Calculated properties

1. Zr2AsN (P4/mmm), (110) surface, 10.1 Å film: rev-vdW-DF2 work function 4.00 eV
2. PtTa₄(100) surface (I4/m, no. 87), 7.1 Å thick film: TM work function 3.77 eV
3. Cu₂AgNi(100) surface (I4/mmm, no. 139), 7.5 Å thick film: TM work function 4.62 eV
4. GaAg₃Au₃(0001) surface (P6₃/m, no. 176), 11.8 Å thick film: r2SCAN meta-GGA work function 4.85 eV
5. Ga₂Ir₂Ta₂Zr(10-11) surface (R-3m, no. 166), 7.4 Å thick film: r2SCAN meta-GGA work function 4.65 eV
6. Ti₄HfC₅(110) surface (C2/m, no. 12), 8.8 Å thick film: r2SCAN+SOC work function 3.92 eV
7. Nb₃TaC₂(100) surface (Pmn2₁, no. 31), 7.7 Å thick film: r2SCAN+rVV10 work function 3.46 eV
8. AgIrMoW, thin (001)-oriented layer, ~10 Å thick, indexed on the ordered crystal's axes, outermost Mo replaced by Nb: DFT-LDA work function 4.00 eV